Relaxed structures from a DFT study of these cases:
- C on O's site with added H near the interface of amorphous Al2O3 on amorphous InGa3Zn2O8
- C on O's site near the interface of amorphous Al2O3 on amorphous InGa3Zn2O8

They can include metastable forms and reference structures, such as a clean host or a free molecule. Learned potentials proposed many of the starting structures, and made any amorphous part.

A periodic cell (Al52CGa30In10O157Zn20, charge +2, net moment 2 μB), relaxed in r2SCAN:
270
Lattice="11 0 0 0 11 0 0 0 25.3497" pbc="T T T"
Ga 8.281 3.96 0.218
O 7.851 9.42 0.182
O 0.264 9.929 0.275
In 2.472 3.916 0.427
O 5.469 7.16 0.358
Zn 7.523 0.361 0.683
Zn 3.577 0.715 0.716
Ga 5.5 5.263 0.913
Ga 3.423 7.355 0.944
Ga 9.563 9.137 0.915
O 8.889 5.546 1.043
O 3.646 5.483 1.13
O 5.832 3.279 1.174
O 1.518 7.76 1.156
In 10.967 6.226 1.263
O 8.992 2.908 1.565
O 2.997 2.336 1.684
Zn 10.922 2.88 1.731
O 3.278 10.123 1.724
O 0.36 1.005 1.774
Zn 1.426 9.73 1.904
O 8.979 10.605 2.099
O 6.264 0.421 2.189
O 0.773 4.491 2.317
O 9.851 7.842 2.312
Ga 6.061 2.175 2.604
O 6.009 5.615 2.713
Zn 8.254 6.487 2.677
O 3.974 7.839 2.698
O 7.191 8.104 2.878
Ga 10.276 0.395 3.178
Zn 8.727 3.804 3.217
Ga 5.629 7.361 3.368
Ga 3.871 9.924 3.433
Ga 2.836 2.056 3.469
In 7.295 10.078 3.457
O 0.387 9.864 3.618
O 4.66 2.621 3.838
O 0.926 6.749 3.795
O 7.335 2.588 3.859
Zn 4.799 4.656 3.851
Ga 10.695 8.103 3.957
O 2.897 0.389 4.149
Ga 1.27 4.854 4.067
O 10.058 1.944 4.235
O 8.734 5.379 4.233
Zn 2.776 7.166 4.171
O 5.432 9.762 4.399
O 1.773 2.999 4.597
O 3.124 5.278 4.624
O 8.73 10.76 4.867
O 2.96 8.908 4.956
Ga 8.345 1.627 5.111
Zn 1.631 10.349 5.137
O 5.236 7.244 5.173
Ga 5.467 2.542 5.549
O 5.926 4.332 5.578
O 10.095 8.079 5.663
Zn 10.746 2.976 5.849
O 0.554 4.788 5.826
O 6.639 1.175 5.891
Ga 4.565 8.837 5.952
In 7.878 5.069 6.15
O 8.766 2.949 6.434
Zn 4.824 5.868 6.398
In 2.481 3.924 6.511
Zn 10.835 6.432 6.638
In 9.232 9.678 6.682
O 4.072 2.447 6.77
O 0.834 10.313 6.845
O 4.5 10.464 6.984
Ga 6.297 10.867 7.122
O 7.185 9.279 7.219
O 1.01 2.562 7.466
O 9.245 5.812 7.472
O 6.387 6.037 7.611
O 1.354 7.133 7.649
O 4.251 8.064 7.738
Zn 1.671 0.743 7.763
O 3.67 5.121 7.751
O 9.109 0.387 7.983
Ga 1.008 8.847 8.017
In 8.148 2.248 8.409
O 6.226 1.134 8.537
Ga 4.529 1.915 8.476
O 10.201 9.016 8.579
Zn 2.975 6.724 8.734
In 6.283 7.852 8.695
Ga 3.937 9.776 8.683
Ga 5.601 4.885 8.921
O 3.2 0.777 9.009
O 7.251 4.018 9.109
Ga 0.45 2.725 9.244
Zn 8.903 5.131 9.212
O 2.206 9.441 9.293
O 9.739 3.23 9.563
O 4.678 3.35 9.624
O 0.417 0.871 9.727
O 5.48 9.558 9.719
Ga 9.776 10.881 9.687
O 4.911 6.34 9.925
O 7.853 7.394 9.979
Ga 9.591 7.934 9.96
O 1.728 3.815 10.064
Zn 6.607 0.014 10.24
O 10.114 6.232 10.416
O 8.306 0.924 10.466
Zn 2.078 0.098 10.574
O 2.156 6.946 10.708
Ga 3.375 3.598 10.842
O 9.916 9.488 11.032
O 5.056 0.853 11.179
In 0.793 5.384 11.231
In 9.033 2.577 11.64
Zn 7.907 6.335 11.68
Ga 4.499 6.515 11.73
Ga 2.145 8.316 11.945
O 2.773 10.046 11.988
O 10.939 3.437 12.1
O 8.199 4.474 12.145
O 3.577 4.917 12.087
C 4.902 1.599 12.15
O 3.827 2.329 12.256
O 6.157 6.88 12.416
Ga 0.814 1.69 12.471
O 10.157 0.947 12.823
Ga 9.894 9.173 12.86
O 3.662 7.679 12.972
O 8.505 7.934 12.993
O 0.611 8.293 13.062
Zn 4.254 9.748 13.175
O 0.681 5.574 13.312
Ga 6.161 2.002 13.623
O 7.997 2.119 13.641
Ga 6.773 8.149 13.597
Zn 4.104 4.142 13.759
Al 7.868 4.157 13.846
O 6.136 9.967 13.78
O 6.032 3.82 13.877
Al 0.176 3.998 13.916
O 1.331 2.592 13.967
Al 0.714 7.003 14.299
O 9.742 10.005 14.501
Ga 9.402 0.908 14.608
O 9.531 3.988 14.619
O 7.556 5.661 14.813
O 3.379 9.311 14.892
O 4.212 5.718 15.096
Al 3.789 7.539 15.063
O 5.459 1.37 15.245
O 5.811 7.586 15.155
O 2.112 6.81 15.295
O 10.356 7.21 15.371
Al 6.29 10.798 15.4
O 3.293 3.411 15.501
Al 5.916 5.713 15.625
O 0.872 4.246 15.739
Al 1.497 2.457 15.753
Al 8.804 6.452 15.824
Al 2.245 10.244 15.769
O 7.941 0.292 15.869
O 10.527 1.86 15.889
Al 2.551 5.108 15.854
Al 10.003 8.932 15.918
O 2.334 0.936 15.987
O 8.337 8.204 16.158
O 0.687 9.544 16.217
Al 4.745 2.702 16.27
Al 9.766 3.474 16.392
O 5.81 4.101 16.575
O 5.677 9.707 16.604
Al 6.669 8.18 16.761
O 8.101 2.772 16.949
O 9.003 5.096 16.968
O 4.009 7.648 17.094
O 6.748 6.34 17.202
Al 7.348 4.319 17.416
Al 7.95 1.101 17.481
O 2.865 10.13 17.498
O 2.61 5.227 17.616
O 1.589 2.548 17.734
Al 4.356 9.264 17.688
O 4.317 1.912 17.75
Al 2.694 1.04 17.973
Al 1.095 9.513 17.998
O 10.373 3.429 18.183
Al 2.908 6.852 18.24
O 10.29 9.052 18.324
O 6.557 0.522 18.387
O 9.422 0.755 18.42
Al 1.241 4.284 18.38
O 1.484 7.86 18.383
Al 10.957 1.767 18.499
O 6.883 8.487 18.513
O 0.977 0.216 18.567
O 0.172 5.681 18.599
Al 9.523 4.989 18.973
Al 7.3 6.783 18.952
Al 10.778 7.362 19.05
O 7.596 4.641 19.122
O 9.034 6.787 19.103
Al 5.176 1.431 19.279
O 4.66 9.386 19.407
Al 9.527 10.269 19.408
Al 6.435 9.908 19.618
O 3.378 0.818 19.71
O 3.597 6.712 19.86
O 1.942 4.22 20.093
O 6.077 6.311 20.119
O 0.516 1.915 20.22
O 6.036 2.765 20.188
O 8.062 10.193 20.287
Al 1.071 0.189 20.483
Al 6.242 4.55 20.518
O 2.052 9.681 20.488
O 5.682 0.327 20.674
O 9.883 4.675 20.701
O 0.179 7.431 20.77
Al 3.786 10.299 20.764
O 10.512 10.392 20.816
Al 3.011 5.417 20.878
Al 5.041 7.514 20.951
Al 1.348 3.006 21.265
O 6.337 8.75 21.256
O 4.448 4.51 21.397
Al 6.679 1.645 21.546
Al 1.723 8.161 21.531
Al 0.128 5.779 21.619
O 3.666 8.475 21.798
O 8.333 2.36 21.937
Al 7.69 9.646 21.935
O 7.244 4.847 22.024
O 1.92 6.29 21.954
Al 8.909 4.195 22.112
O 1.093 0.43 22.27
O 2.728 2.44 22.26
O 0.536 4.018 22.426
O 3.934 10.952 22.535
Al 10.682 10.243 22.619
Al 4.202 3.304 22.652
O 9.165 9.083 22.738
O 7.127 0.155 22.799
O 5.158 6.716 22.754
O 5.665 2.345 22.861
O 9.828 5.96 22.851
O 0.871 8.871 23.031
Al 2.53 0.846 23.086
Al 6.587 5.853 23.327
Al 4.25 8.095 23.435
Al 9.313 7.478 23.547
Al 5.436 10.952 23.519
Al 8.714 1.709 23.557
O 10.05 0.573 23.907
O 9.31 3.594 23.902
O 7.593 7.192 23.923
O 5.499 9.237 24.025
Al 0.07 4.005 24.093
O 4.095 3.535 24.4
O 2.936 8.034 24.568
O 2.138 0.58 24.735
O 6.614 4.678 24.715
Al 5.733 2.629 24.77
Al 1.097 8.426 24.776
O 7.547 1.994 24.874
O 5.162 0.905 24.969
O 0.93 5.223 24.998
O 10.317 7.736 24.982
Al 6.645 8.276 25.002
O 0.582 2.645 25.101
Al 0.443 0.79 25.274

A periodic cell (Al52CGa30In10O157Zn20, charge +6), relaxed in r2SCAN:
270
Lattice="11 0 0 0 11 0 0 0 25.3497" pbc="T T T"
Ga 8.253 3.859 0.248
O 7.776 9.36 0.23
O 0.268 9.899 0.3
In 2.46 3.894 0.451
Zn 7.303 0.269 0.575
O 5.511 7.144 0.61
Zn 3.603 0.706 0.734
Ga 9.535 9.115 0.882
Ga 5.496 5.203 0.96
Ga 3.446 7.296 0.985
O 8.877 5.45 1.053
O 5.821 3.203 1.22
O 3.645 5.435 1.202
In 10.918 6.188 1.163
O 1.515 7.71 1.188
O 8.953 2.82 1.63
O 3.036 2.317 1.72
Zn 10.893 2.89 1.705
O 0.396 1.028 1.759
Zn 1.486 9.623 1.862
O 3.227 10.326 2.01
O 8.988 10.517 2.127
O 6.25 0.354 2.234
O 0.734 4.515 2.29
O 9.823 7.766 2.257
Ga 6.048 2.105 2.633
Zn 8.229 6.424 2.628
O 6.03 5.514 2.778
O 3.968 7.854 2.776
Ga 10.315 0.354 3.071
O 7.216 7.999 3.077
Zn 8.651 3.752 3.222
Ga 5.613 7.257 3.395
In 7.328 10.002 3.431
Ga 2.865 1.971 3.47
O 0.381 9.797 3.547
Ga 3.918 9.936 3.62
O 4.684 2.555 3.927
Zn 4.822 4.598 3.926
O 0.968 6.769 3.933
Ga 10.659 8.048 3.86
O 7.279 2.484 3.99
Ga 1.265 4.873 4.012
O 10.097 1.791 4.232
O 8.786 5.325 4.203
Zn 2.828 7.165 4.306
O 2.945 0.451 4.516
O 1.775 2.999 4.49
O 5.512 9.8 4.529
O 3.141 5.238 4.648
Zn 1.495 10.107 5.046
O 8.648 10.675 4.955
Ga 8.432 1.537 5.127
O 3.072 8.907 5.081
O 5.255 7.119 5.256
Ga 5.661 2.501 5.553
O 10.068 8.087 5.571
Zn 10.994 2.816 5.681
O 5.993 4.309 5.666
O 0.592 4.735 5.804
Ga 4.76 8.786 6.004
In 8.028 5.043 6.107
O 6.843 1.265 6.245
O 8.95 2.954 6.354
In 2.582 3.978 6.366
Zn 10.939 6.473 6.438
Zn 2.87 0.797 6.551
Zn 5.015 5.781 6.655
In 9.111 9.516 6.659
O 4.217 2.328 6.834
O 1.266 10.613 6.836
O 1.456 2.341 7.142
O 4.576 10.491 7.063
O 1.431 7.419 7.229
O 7.119 9.183 7.243
O 9.371 5.908 7.412
Ga 6.407 10.868 7.362
O 3.521 5.123 7.835
O 6.651 5.803 7.761
O 4.486 8.003 7.774
Ga 1.169 9.101 7.827
O 9.054 0.22 8.054
In 8.439 2.183 8.232
Zn 2.867 6.963 8.372
O 10.371 9.053 8.478
Ga 4.742 1.956 8.616
O 6.463 1.138 8.802
Ga 0.923 2.539 8.845
In 6.419 7.749 8.799
Ga 4.076 9.753 8.762
Zn 9.739 4.954 8.976
O 10.213 3.084 9.095
O 2.351 9.296 9.236
Ga 6.329 4.782 9.279
O 3.742 0.652 9.379
O 4.977 3.505 9.526
O 7.814 3.748 9.535
Ga 9.953 10.731 9.59
O 0.624 0.841 9.802
Ga 3.525 4.612 9.83
Ga 9.879 7.816 9.826
O 5.629 9.505 9.75
O 8.122 7.396 9.932
O 1.857 3.704 9.958
O 5.446 6.141 10.114
O 10.696 6.222 10.129
O 2.817 6.404 10.246
Zn 6.068 0.144 10.525
Zn 2.264 10.93 10.452
O 9.197 1.043 10.856
O 10.071 9.387 10.949
In 1.235 5.384 11.244
Ga 10.884 1.681 11.353
In 8.415 2.986 11.428
Ga 4.298 6.527 11.695
Zn 7.563 6.704 11.65
O 3.591 4.75 11.888
O 3.127 10.053 11.905
O 5.748 1.206 11.996
O 10.444 3.289 12.059
O 7.982 4.866 12.144
O 1.311 1.035 12.368
O 5.842 7.304 12.354
Ga 9.758 9.111 12.741
Ga 2.307 8.842 12.918
Zn 4.438 10.997 12.86
C 2.039 1.923 12.998
O 3.287 1.886 12.969
O 8.241 8.128 12.992
O 0.436 5.524 13.142
O 3.244 7.293 13.059
O 0.504 8.345 13.145
O 8.176 1.842 13.434
Zn 4.089 3.964 13.547
Ga 6.339 1.908 13.566
O 1.424 2.885 13.614
O 6.071 3.709 13.731
Al 10.879 3.951 13.742
Ga 6.479 8.392 13.654
Al 7.689 4.508 13.818
O 5.987 10.176 13.93
Al 0.514 6.901 14.234
O 9.673 10.2 14.255
O 9.279 4.079 14.535
O 2.909 9.191 14.695
Ga 9.145 0.939 14.755
O 7.323 5.866 14.825
Al 3.566 7.459 14.999
O 4.084 5.661 15.068
O 1.987 0.897 15.241
O 5.431 1.49 15.192
O 10.107 7.259 15.22
O 5.573 7.691 15.196
O 1.877 6.686 15.273
O 3.15 3.357 15.481
Al 6.137 10.906 15.546
O 10.414 1.957 15.647
O 0.662 4.151 15.561
Al 9.804 9.018 15.648
Al 1.958 10.284 15.648
Al 1.386 2.436 15.69
Al 5.726 5.84 15.712
Al 2.417 5.03 15.755
Al 8.576 6.579 15.895
O 7.844 0.292 15.982
O 8.173 8.38 16.101
O 0.388 9.638 16.211
Al 4.646 2.763 16.253
Al 9.724 3.578 16.308
O 5.731 4.163 16.558
O 5.466 9.783 16.676
Al 6.52 8.299 16.786
O 8.072 2.796 16.938
O 8.904 5.147 16.923
O 3.737 7.711 17.002
O 6.687 6.462 17.183
O 2.718 10.35 17.31
Al 7.282 4.316 17.402
O 2.422 5.19 17.515
Al 7.894 1.165 17.572
O 1.497 2.418 17.6
O 4.216 1.912 17.72
Al 4.087 9.305 17.656
Al 0.806 9.573 17.959
Al 2.617 1.063 18.143
O 10.373 3.467 18.124
Al 2.653 6.846 18.119
O 1.335 7.967 18.333
O 6.473 0.57 18.389
Al 1.121 4.305 18.398
O 9.368 0.82 18.478
O 6.784 8.541 18.531
O 10.146 9.108 18.496
Al 10.897 1.79 18.566
O 0.096 5.741 18.63
O 0.9 0.208 18.655
Al 9.435 5.043 18.986
Al 7.204 6.82 18.969
O 7.499 4.7 19.095
O 8.936 6.818 19.1
Al 10.66 7.43 19.108
Al 5.12 1.493 19.285
O 4.499 9.323 19.395
Al 9.431 10.342 19.518
Al 6.352 9.957 19.617
O 3.443 6.713 19.689
O 3.328 0.872 19.757
O 1.913 4.194 20.04
O 5.929 6.357 20.092
O 0.502 1.937 20.241
O 6.005 2.772 20.203
O 7.945 10.273 20.336
Al 6.14 4.588 20.547
Al 4.838 7.722 20.545
Al 0.982 0.188 20.584
O 5.545 0.319 20.649
O 2.034 9.733 20.608
O 9.813 4.668 20.683
Al 2.965 5.442 20.812
O 0.104 7.459 20.808
Al 3.748 10.389 20.81
O 10.416 10.448 20.919
O 6.21 8.76 21.196
Al 1.354 3.019 21.279
O 4.38 4.522 21.356
Al 6.614 1.629 21.599
Al 0.071 5.775 21.614
Al 1.67 8.158 21.561
O 3.626 8.31 21.785
O 1.859 6.269 21.903
Al 7.577 9.608 21.95
O 8.289 2.328 21.97
O 7.194 4.848 22.018
Al 8.857 4.183 22.112
O 2.717 2.45 22.283
O 1.026 0.472 22.355
O 0.491 4.018 22.398
O 3.874 10.912 22.578
Al 4.167 3.369 22.689
Al 10.61 10.231 22.698
O 6.982 0.103 22.789
O 9.068 9.058 22.756
O 5.628 2.401 22.881
O 9.778 5.924 22.853
Al 2.498 0.864 23.127
O 0.83 8.867 23.059
O 5.012 6.429 23.19
Al 6.559 5.76 23.404
Al 4.208 7.925 23.418
Al 9.257 7.444 23.542
Al 8.74 1.739 23.594
Al 5.362 10.819 23.557
O 9.303 3.564 23.919
O 10.007 0.537 23.977
O 7.563 7.116 23.972
O 5.449 9.109 24.019
Al 0.066 3.988 24.073
O 4.059 3.472 24.456
O 2.931 8.033 24.621
O 2.16 0.555 24.785
Al 5.721 2.604 24.773
O 6.616 4.58 24.783
Al 1.099 8.398 24.782
O 7.535 1.965 24.884
O 5.211 0.822 25
O 0.945 5.205 24.962
O 10.291 7.72 24.967
Al 6.59 8.182 25.03
O 0.581 2.633 25.094
Al 0.45 0.769 25.284

A periodic cell (Al52CGa30In10O157Zn20, charge +6), relaxed in r2SCAN:
270
Lattice="11 0 0 0 11 0 0 0 25.3497" pbc="T T T"
Ga 8.226 3.88 0.234
O 7.72 9.383 0.235
O 0.211 9.901 0.282
In 2.421 3.906 0.456
Zn 7.194 0.278 0.567
O 5.476 7.176 0.649
Zn 3.525 0.743 0.731
Ga 9.481 9.137 0.899
Ga 5.458 5.224 0.967
Ga 3.391 7.313 0.982
O 8.829 5.465 1.103
O 5.734 3.215 1.2
O 3.603 5.451 1.191
In 10.873 6.205 1.204
O 1.459 7.722 1.193
O 8.95 2.845 1.594
O 0.33 1.021 1.734
Zn 10.892 2.893 1.688
O 2.921 2.327 1.755
Zn 1.428 9.645 1.857
O 3.176 10.348 2.009
O 8.949 10.53 2.158
O 6.218 0.412 2.269
O 0.679 4.521 2.345
O 9.79 7.806 2.293
Ga 6.053 2.179 2.64
Zn 8.188 6.485 2.657
O 5.98 5.545 2.789
O 3.893 7.862 2.771
Ga 10.271 0.395 3.087
O 7.166 8.044 3.089
Zn 8.68 3.861 3.153
Ga 5.554 7.306 3.366
Ga 2.829 2.023 3.527
In 7.297 10.047 3.459
O 0.349 9.843 3.568
Ga 3.87 10.01 3.63
O 4.648 2.643 3.894
O 7.311 2.637 3.922
Zn 4.74 4.685 3.94
Ga 10.61 8.106 3.913
O 0.875 6.781 3.991
Ga 1.19 4.872 4.074
O 8.789 5.392 4.224
O 10.087 1.831 4.269
Zn 2.745 7.187 4.277
O 5.468 9.783 4.516
O 2.956 0.499 4.559
O 1.731 2.986 4.619
O 3.054 5.261 4.684
Zn 1.489 10.222 5.039
O 8.6 10.751 4.991
Ga 8.376 1.637 5.091
O 2.995 8.932 5.072
O 5.178 7.138 5.238
Ga 5.53 2.589 5.545
O 5.959 4.362 5.702
O 10.076 8.202 5.655
Zn 10.927 2.818 5.809
O 0.519 4.747 5.858
O 6.701 1.277 5.997
Ga 4.66 8.787 5.972
In 8.015 5.061 6.114
O 8.879 2.96 6.435
In 2.482 4.022 6.463
Zn 10.902 6.521 6.466
Zn 4.999 5.833 6.671
In 9.252 9.737 6.728
Zn 2.742 0.875 6.803
O 4.103 2.414 6.806
O 1.187 10.656 6.848
O 4.586 10.478 7.005
Ga 6.373 10.931 7.149
O 1.406 7.449 7.262
O 9.38 5.864 7.434
O 1.319 2.456 7.451
O 7.294 9.39 7.462
O 6.663 5.942 7.735
O 3.474 5.246 7.841
O 4.56 8.075 7.806
Ga 1.141 9.132 7.824
O 9.49 0.449 8.016
In 8.465 2.225 8.364
Zn 2.885 7.099 8.393
O 6.425 1.212 8.601
Ga 4.729 2.038 8.564
O 10.421 9.163 8.642
Ga 4.183 9.825 8.744
In 6.472 7.862 8.841
O 3.498 0.752 8.992
Zn 9.611 5.097 9.11
Ga 0.892 2.677 9.206
Ga 6.378 4.876 9.226
O 2.433 9.293 9.162
O 4.997 3.629 9.38
O 10.19 3.202 9.534
O 7.856 3.897 9.57
Ga 9.98 10.887 9.744
Ga 3.604 4.811 9.793
O 5.386 6.199 10.044
O 8.15 7.39 9.976
Ga 9.883 7.962 9.97
O 5.615 9.635 9.95
O 1.93 3.894 10.11
O 10.678 6.345 10.23
Zn 6.767 0.246 10.344
O 2.854 6.569 10.287
Zn 2.299 10.879 10.276
O 0.629 0.933 10.445
O 8.604 1.029 10.438
O 9.987 9.53 11.111
O 4.014 2.209 11.214
In 1.302 5.62 11.294
In 8.938 2.89 11.366
Zn 7.854 6.522 11.686
Ga 4.428 6.633 11.702
O 5.933 0.879 11.927
O 3.675 4.892 11.93
O 3.125 10.29 11.881
C 3.178 2.292 11.983
O 8.481 4.723 12.223
Ga 0.639 1.173 12.349
Zn 4.979 10.257 12.298
O 6.095 7.017 12.423
O 10.743 2.727 12.599
O 2.329 2.286 12.798
Ga 2.285 9.047 12.917
Ga 9.872 9.08 12.917
O 3.493 7.621 12.983
O 8.489 7.877 13.047
O 0.328 5.492 13.127
O 0.574 8.209 13.06
O 8.296 1.715 13.438
Ga 6.44 1.779 13.393
O 6.243 3.611 13.507
O 0.941 10.871 13.504
Zn 4.415 4.301 13.575
Ga 6.75 8.125 13.732
Al 10.798 3.991 13.849
Al 7.784 4.424 13.798
O 6.197 9.912 13.831
Al 0.509 6.881 14.249
O 9.498 9.999 14.474
O 9.271 4.013 14.722
O 2.864 9.282 14.705
Ga 9.089 0.77 14.806
O 7.367 5.809 14.794
Al 3.6 7.559 14.948
O 5.488 1.38 14.999
O 4.177 5.763 14.962
O 3.444 3.409 15.105
O 1.97 6.602 15.098
O 0.944 3.927 15.218
O 5.662 7.664 15.216
Al 1.688 10.495 15.172
O 10.209 7.194 15.397
Al 6.123 10.774 15.396
Al 2.571 4.941 15.582
Al 5.762 5.853 15.712
O 2.118 1.036 15.828
O 10.292 1.873 15.823
Al 8.634 6.484 15.89
O 7.762 0.23 16.024
Al 1.052 2.344 15.972
Al 9.814 8.947 16.018
Al 4.718 2.673 16.054
O 8.153 8.22 16.148
O 0.427 9.709 16.113
O 5.721 4.139 16.425
Al 9.391 3.41 16.469
O 5.461 9.745 16.622
Al 6.499 8.246 16.808
O 3.745 7.686 16.931
O 8.774 5.075 16.984
O 7.829 2.74 17.057
O 6.574 6.378 17.254
O 2.397 5.148 17.362
O 2.69 10.25 17.418
Al 7.109 4.351 17.486
Al 7.76 1.077 17.61
O 4.231 1.932 17.569
Al 4.079 9.286 17.613
O 1.417 2.547 17.727
Al 0.991 9.613 17.81
Al 2.611 1.037 17.879
Al 2.635 6.81 18.009
O 10.207 3.404 18.127
O 1.289 7.924 18.198
O 10.092 9.083 18.158
O 6.357 0.488 18.412
Al 1.15 4.296 18.382
O 9.264 0.777 18.478
O 0.055 5.679 18.526
O 6.757 8.513 18.538
O 0.805 0.229 18.584
Al 10.78 1.767 18.644
Al 9.386 5.024 18.964
Al 7.17 6.8 19.008
O 8.922 6.816 19.045
Al 10.668 7.398 18.968
Al 5.035 1.514 19.218
O 7.426 4.729 19.162
O 4.483 9.307 19.377
Al 9.407 10.229 19.396
O 3.284 0.914 19.597
O 3.378 6.689 19.61
Al 6.301 9.952 19.61
O 1.868 4.203 20.033
O 5.869 6.378 20.13
O 5.922 2.79 20.165
O 0.409 1.913 20.283
O 7.934 10.211 20.282
Al 0.947 0.152 20.505
Al 4.771 7.752 20.511
O 2.048 9.735 20.548
O 5.473 0.348 20.635
Al 6.064 4.604 20.579
O 9.772 4.677 20.661
O 0.1 7.457 20.677
Al 3.721 10.486 20.706
Al 2.91 5.468 20.796
O 10.417 10.313 20.793
O 6.145 8.785 21.199
Al 1.294 3.022 21.267
O 4.31 4.541 21.371
Al 1.642 8.154 21.514
Al 6.537 1.649 21.573
Al 0.015 5.798 21.575
O 3.557 8.199 21.778
O 8.221 2.344 21.949
O 1.783 6.265 21.881
Al 7.534 9.617 21.919
O 7.142 4.858 22.031
Al 8.809 4.195 22.097
O 0.969 0.406 22.292
O 2.653 2.423 22.257
O 0.438 4.027 22.387
O 3.814 10.893 22.523
Al 10.563 10.201 22.624
Al 4.088 3.365 22.686
O 9.022 9.065 22.728
O 6.925 0.111 22.754
O 9.725 5.965 22.809
O 5.563 2.416 22.864
O 0.765 8.826 23.02
Al 2.427 0.823 23.086
O 4.953 6.393 23.293
Al 6.52 5.767 23.425
Al 4.147 7.898 23.416
Al 9.209 7.463 23.543
Al 5.297 10.809 23.521
Al 8.677 1.737 23.571
O 9.961 0.54 23.919
O 9.255 3.582 23.901
O 7.518 7.134 23.977
O 5.385 9.104 24.005
Al 0.024 3.986 24.066
O 3.992 3.456 24.451
O 2.869 8.04 24.618
O 2.102 0.544 24.753
Al 5.664 2.603 24.764
O 6.592 4.595 24.8
Al 1.035 8.397 24.767
O 7.477 1.969 24.869
O 5.148 0.811 24.98
O 0.875 5.198 24.993
O 10.229 7.723 24.978
Al 6.534 8.2 25.03
O 0.541 2.626 25.071
Al 0.387 0.763 25.254
